Simulation summary

According to linear response in LDA, Hf2Zr5NbN8 [Immm, orthorhombic] has a largest Stoner product of 0.43.
At the linear response in LDA level, titanium nitride shows a largest Stoner product of 0.40.